First-principles data

Within r²SCAN, a substitutional C impurity at the Si site neighboring a Ge-site vacancy in zinc-blende SiGe (an ordered alloy, net spin 1 μB at charge -1 and 0 μB at charge -2) (remark: the same atoms are lower as another defect; this method missed its lab check) is found to have a transition level above valence band (-1/-2) of 0.67 eV and a transition level below conduction band (-1/-2) of 0.10 eV. A Ga atom (bonded to 4 O; 3.75 Å from the defect) at an O vacancy holding one H (charge -1; as H on metal; the missing O was bonded to 2 In and 2 Zn; nearest metals In at 1.4 Å, In at 2.3 Å, Zn at 2.4 Å, Zn at 3.1 Å and Zn at 3.1 Å) in In-Ga-Zn oxide (amorphous, 2:1:3 metal atomic ratio) was studied in r²SCAN (remark: such values missed their lab check; a learned potential made the glass; it may ionize in a larger cell; metals trap two of the electrons, and in HSE06 such forms are almost never as stable as charge +1; the sign means little, as η is near 1), where its quadrupole coupling C_Q of ⁷¹Ga equals -8.7 MHz and its field-gradient asymmetry η equals 0.99. The recoil ejection of H from the surface of AlN(10-10), with one NH2 on each top Al and one H on each top N (kick along the outward normal to the H atom, which has 1 H-N bond to the surface and is outermost, 0.93 nm² cell at 0 K, one trajectory after a recoil of 5.518 eV) was studied in r2SCAN molecular dynamics, where its kinetic energy of the H along the normal (at 1.77 fs) equals 3.54 eV, its kinetic energy of the H along the normal (at 4.25 fs) equals 1.24 eV, its kinetic energy of the H along the normal (at 9.01 fs) equals 0.38 eV, its kinetic energy of the H along the normal (at 15.47 fs) equals 0.25 eV and its kinetic energy of the H along the normal (at 22.55 fs) equals 0.23 eV. Within HSE06, a substitutional Cd impurity at the Ga site neighboring a substitutional Zn impurity at the Ga site in hexagonal gallium nitride (in its lowest form at each charge) (remark: not checked against measurements) is found to have a transition level above the valence band top at a hydrostatic volume change of -1.5% (0/-1) of 0.436 eV, a transition level above the valence band top at a hydrostatic volume change of +1.5% (0/-1) of 0.427 eV, a transition level above the valence band top at -2% biaxial strain in the (001) plane (0/-1) of 0.457 eV, a transition level above the valence band top at +2% biaxial strain in the (001) plane (0/-1) of 0.295 eV, a transition level above the valence band top at -1% strain under uniaxial stress along [100] in the most favourable orientation (0/-1) of 0.370 eV and a transition level above the valence band top at +1% strain under uniaxial stress along [100] in the most favourable orientation (0/-1) of 0.381 eV. Within PBE0-D3(BJ) on r2SCAN+rVV10 geometries, the reaction C=C + NH3 → C(NH2)-CH of one molecule with one C=C bond in C96H54 model of a-C:H at 36 at% H (at one 1.35 Å bond picked as typical, with the attacked C bonded to 3 C, and the double bond's other C to 1 H and 2 C at angles of 120° and 124° to the bond) (remark: the glass is a bond-switching model) is found to have a computed gap of the cell at Γ (before the molecule comes) of 3.67 eV, a computed gap of the cell at Γ (with the molecule beside it, before it reacts) of 3.69 eV, a computed gap of the cell at Γ (at the transition state) of 2.85 eV and a computed gap of the cell at Γ (in the product) of 3.77 eV. A top La atom (originally bonded to 8 Cl) carrying 1 H (the surface has 1 Cl fewer) on LaCl3(10-10) (1.96 nm² cell) was studied in r2SCAN+rVV10, where its Bader charge of the La atom equals 2.12 e, its outward displacement of the La atom equals -0.17 Å, its length of the La atom's shortest bond to the surface equals 2.82 Å and its number of the La atom's remaining bonds to the surface equals 7. Within binary-encounter-Bethe (BEB) theory on Hartree-Fock orbitals with an ωB97M-V threshold, gaseous SiHBrI (name: bromoiodosilyl radical) (remark: this method missed its lab check) is found to have a peak total electron-impact ionization cross section of 12.7 Å². Within PBEsol, substitutional S–V_Al pair diffusion along the Σ3 (112)[1-10] symmetric tilt grain boundary in CsCl-type IrAl (remark: not checked against measurements) is found to have a segregation energy from the same defect in bulk IrAl (negative if bound) of -0.85 eV.